First-principles data

| Crystal | Case | Method | Remark | Result |
|---|---|---|---|---|
| antiparallel bilayer of GaSe-type InS on SnSe2 midway between AbC AccA and AbC BaaB stacking | stacking sequence read from the bottom up, capital letters denote anions, lattice-matched by strain | optB86b-vdW | not checked against measurements; sensitive to the choice of valence shells | energy relative to AbC AccA stacking 18.64 meV per unit cell; distance from the top atomic plane of the lower layer to the bottom atomic plane of the upper layer 3.129 angstrom |
| bilayer of GaSe-type GaInS2 (S-In-Ga-S from the bottom) on HfSe2 with its upper layer shifted 1/6 of the cell's long diagonal from AbC CbbC stacking | stacking written bottom first, anion sites capitalized, strained to a common cell, AbC AccA stacking sits at 1/3 | r2SCAN+rVV10 | not checked against measurements | energy relative to AbC AccA stacking 46.48 meV per unit cell; distance from the top atomic plane of the lower layer to the bottom atomic plane of the upper layer 3.453 angstrom; electrostatic potential jump from the vacuum below to the vacuum above 411.3 mV |